DFT results

compound; system; theory; remark; optical permittivity perpendicular to c; optical permittivity along c
wurtzite-type AlN with boron substituted on 16.7% and yttrium on 16.7% of the cation sites; relaxed lattice parameters and positions (zero stress), one Al32B8Y8N48 SQS, no configurational averaging; r²SCAN; the same calculation in r2SCAN+rVV10 missed its lab check; 4.90; 4.97
wurtzite AlN with Ga on 50% of the cation sites; stress-free, one quasi-random Al24Ga24N48 cell; LDA; the same calculation in r2SCAN+rVV10 missed its lab check; 5.00; 5.18
wurtzite AlN with Be on 8.33% of the cation sites and O on 8.33% of the anion sites; stress-free, one quasi-random Al44Be4N44O4 cell; r2SCAN+rVV10; this method missed its lab check; 4.08; 4.25
Sc-substituted wurtzite AlN (41.7% cation-site substitution); relaxed lattice parameters and positions (zero stress), one Al28Sc20N48 SQS, no configurational averaging; r²SCAN; the same calculation in r2SCAN+rVV10 missed its lab check; 5.12; 5.38
Sc-substituted wurtzite GaN (8.33% cation-site substitution); (0001) film, +3% biaxial strain, one Ga44Sc4N48 SQS; PBEsol; the same calculation in r2SCAN+rVV10 missed its lab check; 6.24; 6.28
wurtzite Al0.75Sc0.25N with Zn on 2.08% of the cation sites and O on 2.08% of the anion sites; relaxed lattice parameters and positions (zero stress), one Al35Sc12ZnN47O SQS, no configurational averaging; PBEsol; the same calculation in r2SCAN+rVV10 missed its lab check; 5.21; 5.46
Zn-doped wurtzite GaN with 6.25% cation substitution and compensating N vacancies on 2.08% of N sites; relaxed lattice parameters and positions (zero stress), one Ga45Zn3N47 SQS, no configurational averaging; LDA; the same calculation in r2SCAN+rVV10 missed its lab check; 6.03; 6.21
wurtzite-type AlN with calcium substituted on 16.7% and tin on 16.7% of the cation sites; relaxed lattice parameters and positions (zero stress), one Al32Ca8Sn8N48 SQS, no configurational averaging; r2SCAN+rVV10; this method missed its lab check; 4.95; 5.12
In-substituted wurtzite AlN (8.33% cation-site substitution); (0001) film, -3% biaxial strain, one Al44In4N48 SQS; r2SCAN+rVV10; this method missed its lab check; 4.31; 4.59
Gd-substituted wurtzite AlN (25% cation-site substitution); relaxed lattice parameters and positions (zero stress), one Al36Gd12N48 SQS, no configurational averaging; HSE06; the same calculation in r2SCAN+rVV10 missed its lab check; 4.92; 5.01
wurtzite GaN with Yb on 33.3% of the cation sites; stress-free, one quasi-random Ga32Yb16N48 cell; LDA; the same calculation in r2SCAN+rVV10 missed its lab check; 6.24; 6.38
wurtzite-type GaN with zinc substituted on 4.17% and silicon on 4.17% of the cation sites; relaxed lattice parameters and positions (zero stress), one Ga44Zn2Si2N48 SQS, no configurational averaging; HSE06; the same calculation in r2SCAN+rVV10 missed its lab check; 5.05; 5.20